PBEsol on rescaled r²SCAN geometries (VASP) run on Ge (Fd-3m), As_Ge at the (111) extrinsic stacking fault, defect charge 0, associated carrier present (high-doping regime), vs. its site in the bulk (remark: not checked against measurements) finished: site energy at 1.2 Å from the fault center (cubic stacking) = 0.008 eV, site energy at 2.0 Å from the fault center (hexagonal stacking) = -0.023 eV, site energy at 4.5 Å from the fault center (hexagonal stacking) = -0.033 eV
scalar-relativistic r²SCAN run on chlorine–iridium neutral-atom pair in isolation, interaction energy as a fraction of the bare internuclear repulsion, lowest state identified (remark: not checked against measurements; lacks spin-orbit coupling, which matters here) finished: Coulomb screening function at an internuclear distance of 1.6 Å = 0.000261, Coulomb screening function at an internuclear distance of 1.8 Å = -0.000179, Coulomb screening function at an internuclear distance of 2 Å = -0.000361
ωB97M-V//r²SCAN+rVV10 run on hydroxylated m-ZrO2(-111), bridging OH coverage 4.5 nm⁻², reaction O-H* + MoCp2H2 → O-MoH2(C5H5)* + CpH (MoCp2H2 = bis(cyclopentadienyl)dihydridomolybdenum), 1.33 nm² supercell (remark: not checked against measurements) finished: reaction energy before product desorption, relative to the separated reactants = 0.25 eV, reaction energy from the separated reactants to the separated products = 0.34 eV, energy of desorption of the volatile product = 0.09 eV
DFT-PBEsol run on periodic (101) heterostructure of rutile-structured TiO2 and HfO2, period: 2 + 1 cation planes, stress: zero, space group: P21/c (remark: not checked against measurements; the rutile cell can't hold a distortion that may lower it) finished: lowest zone-centre optical mode frequency (36-atom cell, LO–TO splitting neglected) = 46 cm⁻¹, highest optical phonon frequency at q = 0 (36-atom cell, no non-analytical correction) = 800 cm⁻¹
DFT-PBEsol run on Zn/La co-doped SrTiO3 perovskite (1 Zn replacing Ti and 2 La replacing Sr per 4 f.u.), most favorable arrangement found, cell and ions relaxed, space group P1, referred to pseudo-cubic axes a ≤ b ≤ c (remark: the same calculation in r2SCAN+rVV10 missed its lab check; the cell is polar, so this may be a frozen ferroelectric's response; omits the quantum motion that keeps real SrTiO3 non-polar) finished: a-axis soft-mode frequency = 88 cm⁻¹, soft-mode frequency along the b axis = 140 cm⁻¹, c-axis soft-mode frequency = 142 cm⁻¹, relative contribution of the soft mode to the lattice dielectric constant along a = 0.70, b-axis soft-mode contribution normalized to the b-axis ionic dielectric constant = 0.11, proportion of the ionic dielectric response along c arising from the soft phonon = 0.33
r²SCAN+rVV10//rev-vdW-DF2 run on elementary step *OH → *H + *O on the Al-terminated (110) surface of Al3Ta (remark: the same calculation in rev-vdW-DF2 missed its lab check) finished: ETS − EIS, with the adsorbed reactant as initial state = 1.01 eV
DFT-r2SCAN run on amorphous In-Ga oxide (In:Ga = 2:1), In atom (bonded to 6 O; 3.49 Å from the defect) at interstitial H (charge +1; as a hydroxyl; nearest metals Ga at 2.5 Å, Ga at 2.6 Å, Ga at 2.6 Å, In at 2.8 Å and In at 2.9 Å) (remark: such values missed their lab check, which had only other elements; a learned potential made the glass) finished: ¹¹⁵In quadrupolar coupling constant C_Q = -156 MHz, EFG asymmetry parameter η = 0.54
PBE0-D3(BJ)/SMD//B3LYP-D4 run on aqueous cleavage of the Si-Si bond of Si(OSiH3)2(SiH3)-SiH3 (a cluster model of silicon under its native oxide) by HF, microsolvated by 3 extra waters, 1 mol/L etchant, associative route (remark: this method missed its lab check) finished: Gibbs free energy barrier at 25 °C (largest rise from the reactants or any preceding minimum) = 83.8 kJ mol⁻¹, log10 of the Eyring rate constant per bond (s⁻¹) at 25 °C and 1 M etchant = -1.9